DFT results

1. non-crystalline In-Zn oxide of metal composition In:Zn = 1:5, O atom (neighbours Zn at 1.94 Å (which has 4 O), Zn at 1.95 Å (4 O), Zn at 2.02 Å (4 O), In at 2.23 Å (6 O); 3.99 Å from the defect) at an O vacancy (charge 0; the missing O was bonded to 2 In and 2 Zn; nearest metals In at 1.2 Å, Zn at 2.0 Å, In at 2.5 Å, Zn at 2.7 Å and Zn at 3.6 Å): r²SCAN (remark: not checked against measurements; a learned potential made the glass; with the core hole its sign may differ) initial-state O 1s binding-energy shift (relative to its element's mean in the defect-free film) -0.23 eV, initial-state O 1s binding-energy shift (relative to the same atom without the defect) -0.54 eV